DFT results

Calculations on indium trichloride (InCl₃) (space group C2/m) with LAK yield a V/N of 27.2 Å^3/atom.